DFT results

| Formula | Symmetry | Case | Theory | Remark | Result |
|---|---|---|---|---|---|
| AlN | - | pair made of beryllium substituting for aluminum and a nitrogen vacancy, lowest-energy configuration for each charge state | DFT-HSE06 | not checked against measurements | lowest principal value of the elastic dipole (positive if it expands the crystal) (charge 0) -9.2 eV; middle principal value of the elastic dipole (positive if it expands the crystal) (charge 0) -9.1 eV; highest principal value of the elastic dipole (positive if it expands the crystal) (charge 0) -0.9 eV |
| interstitial oxygen near the interface of SiO₂ with Si₀.₇₅Ge₀.₂₅(001) pseudomorphically strained to Si | - | 1.7 Å into the Si0.75Ge0.25 from interface 1, bonded to 3 Si at charge +2, bonded to 2 Si at charge 0, Fermi level at the VBM of Si0.75Ge0.25, against O2 molecules | DFT-r2SCAN | one site in one model; not checked against measurements | formation energy (charge +2) -2.79 eV; formation energy (charge 0) -4.46 eV |
| Al substituting for Ru at the Σ3 (111)[1-10] symmetric tilt grain boundary in CsCl-type RuAl | - | 1.62 solute atoms per nm² | DFT-r2SCAN | not checked against measurements | segregation energy from the same sort of site in bulk RuAl (negative if bound) (most stable site) -0.40 eV |
| cubic C | Fd-3m | pair made of a substitutional arsenic atom and a carbon interstitial, charge -1, Cs symmetry, local vibrational mode: the 2nd highest of 5 found about its light atoms | DFT-r2SCAN | the defect has a further local mode, which wasn't calculated | share of the mode's kinetic energy (on the defect's C) 0.60; share of the mode's kinetic energy (on a C 1.38 Å from the defect's C, the higher in share of 2 such) 0.21; share of the mode's kinetic energy (on a C 1.38 Å from the defect's C, the lower in share of 2 such) 0.14; share of the mode's kinetic energy (on a C 1.33 Å from the defect's C) 0.04; angle of the motion from a ⟨111⟩ direction (for the defect's C) 8 degrees |